Computed values

With rSCAN, we obtain for trigonal InGaWO6 (P-31c) a calculated band gap Eg of 3.03 eV.
Calculations on orthorhombic Hf5ZrSn2Ge (Amm2) (+2.4% [010] uniaxial strain) with OFR2 yield a calculated band gap Eg of 0.00 eV.
With MACE-MPA-0 (machine-learned potential), we obtain for tetragonal Ir5CuAl4 (P4/mmm) an enthalpy of formation of -0.74 eV atom⁻¹.
Calculations on hexagonal Ta2MoTe6 (P-6m2) with HSE06 hybrid DFT yield a calculated band gap Eg of 0.00 eV.
With HSE06+D3, we obtain for orthorhombic SNF3 (Pnma) (P = 4 GPa) (remark: doubtful: two programs disagree under rev-vdW-DF2) a lattice constant c of 6.453 Å and a ΔV/V0 of -18.72 %.
Calculations on BaSrScNbO6 (R3) with r2SCAN meta-GGA (remark: doubtful) yield an electron effective mass m* of 0.71 m₀.
With WC, we obtain for Co2Si-type Sr2Ge (same cell size and shape as Sr2Si) a directional harmonic mean hole mass ⟨1/mh*⟩⁻¹ of 0.191 m₀.
With rev-vdW-DF2, we obtain for monoclinic C2HgN2Se2 (C2/m) (P = 2 GPa) a calculated band gap Eg of 1.56 eV.